We ran DFT-PBEsol on the point defect v_Zn[0] (site 1 of 5) in Ag3TiZn12 (P4/mmm, tetragonal) (32-atom supercell, elemental reference states) and found that its formation enthalpy is 1.7 eV.

We ran DFT (r2SCAN) on the point defect v_Ni[0] in NiPd3Si4 (Pm, monoclinic) (32-atom supercell, elemental reference states) and found that its formation enthalpy is 1.8 eV.

When the point defect Ga_P[0] in ordered Ga0.75Al0.25P0.25As0.75 (P3m1, trigonal) (32-atom supercell, elemental reference states) is calculated with DFT (r2SCAN) (remark: doubtful), the formation enthalpy is 2.3 eV.

We ran PET-OMat-S (machine-learned potential) on the point defect v_In[0] (site 1 of 2) in I5In4Tl (R-3m, rhombohedral) (30-atom supercell, elemental reference states) and found that its formation enthalpy is 0.4 eV.

We ran SOGGA on the point defect H_i[0] in AsCa2Rh3 (R-3m, rhombohedral) (24-atom supercell, elemental reference states) (remark: doubtful: it includes the strain energy of another functional's geometry) and found that its formation enthalpy is -0.4 eV.

When neutral antisite vanadium on the iridium sublattice in AlIrV6 (Pm-3, cubic) (32-atom supercell, elemental reference states) is calculated with DFT (r2SCAN), the formation enthalpy is 2.3 eV.

We ran DFT (r2SCAN) on the point defect v_C[0] (site 3 of 3) in C3Ge7Si2 (Cm, monoclinic) (36-atom supercell, elemental reference states) and found that its formation enthalpy is -0.3 eV.

When the point defect Va_Mn[0] (next to 4 Cr and 4 V) in Cr2Mn3V (P4/mmm, tetragonal) (24-atom supercell, elemental reference states) is calculated with rVV10 (remark: doubtful: it includes the strain energy of another functional's geometry), the formation enthalpy is 1.9 eV.

When the point defect v_N[0] in CoLa2NNi (P4/mmm, tetragonal) (30-atom supercell, elemental reference states) is calculated with hybrid DFT (HSE06) (remark: doubtful: it includes the strain energy of another functional's geometry), the formation enthalpy is 3.2 eV.

We ran vdW-DF3-opt1 on the point defect v_La[0] (site 1 of 3) in La5SbSi2 (Fmmm, orthorhombic) (32-atom supercell, elemental reference states) (remark: doubtful: it includes the strain energy of another functional's geometry) and found that its formation enthalpy is 0.9 eV.

We ran r2SCAN+D3(BJ) on the point defect v_Se[0] (site 3 of 4) in Hf2Se4TaTe2 (P3m1, trigonal) (36-atom supercell, elemental reference states) and found that its formation enthalpy is 4.2 eV.

We ran DFT-PBEsol on a neutral Hf vacancy (site 2 of 2) in HfTaNbN3 (P3m1) (48-atom cell, from the pure elements) and found that its formation enthalpy is 1.8 eV.